First-principles data

V₂AsO₆ (C2) by r²SCAN+U => maximum local magnetic moment 1.51 μ_B, volume magnetization μ0M 0.40 T, FM stabilisation energy against the most favourable competing order 2 meV per magnetic atom
Au₅SbS₄ (R3) by r²SCAN+rVV10 => calculated VBM–CBM gap 1.8 eV
HgNi4O5 (R-3m) by r²SCAN+U => calculated density 8.16 g/cm³, signed distance to the hull of all other phases (positive above) 22 meV/atom
Ti-Ga-Sn compound TiGaSn (Pmmm) by r2SCAN (remark: the magnetic order is undecided) => maximum local magnetic moment 0.42 μ_B, volume magnetization μ0M 0.00 T, absolute spin polarisation at the Fermi level 0.00 %, FM stabilisation energy against the most favourable competing order -1 meV per magnetic atom
aluminum titanium oxide Al₃TiO₆ (P1) by r²SCAN+U => calculated density 4.11 g/cm³, signed distance to the hull of all other phases (positive above) 45 meV/atom
Na₂GeIrO₆ (P2₁/c) by r2SCAN => calculated VBM–CBM gap 0.5 eV
V2O5 (I-42d) by r²SCAN+rVV10 => signed distance to the hull of all other phases (positive above) 454 meV/atom
FeNi2Pt2 (Cmmm) by r2SCAN => bulk modulus K 220 GPa
Hf₂TeO₆ (P2₁/c) by r²SCAN+rVV10 => calculated smallest valence-to-conduction band separation at the same k-point 3.41 eV
Fe3AsO6 (Cm) by r²SCAN+U => average volume per atom 15 Å³/atom
BaPbZr2O6 (Pmc21) by HSE06 => calculated smallest valence-to-conduction band separation at the same k-point 5.03 eV
strontium thorium hydride SrTh₂H₆ (Immm) by r2SCAN => calculated density 7.22 g/cm³, signed distance to the hull of all other phases (positive above) -9 meV/atom, cohesive energy 3.68 eV/atom, density of states at the Fermi level 0.25 per eV per atom
Nb6Mn6BeSi5 (P-62m), double counting: fixed, bands: r2scan, kelvin: 600 by r²SCAN+DMFT at 600 K with a fixed double counting => share of the density of states projected onto magnetic ions at the poorer gap edge in dynamical mean-field theory (0 if there is no gap or a wide band sets it) 0.00 %
strontium gold oxide Sr₃Au₂O₄ (P2₁/c) by r2SCAN => calculated density 7.28 g/cm³, signed distance to the hull of all other phases (positive above) 45 meV/atom, cohesive energy 4.68 eV/atom
FeZnGaGe (P21/c) by r2SCAN => calculated VBM–CBM gap 0.3 eV
Mn-Fe-Ir compound Mn₅FeIr₃ (Cmcm) by r2SCAN => calculated density 12.28 g/cm³, signed distance to the hull of all other phases (positive above) 50 meV/atom, cohesive energy 5.02 eV/atom, density of states at the Fermi level 0.48 per eV per atom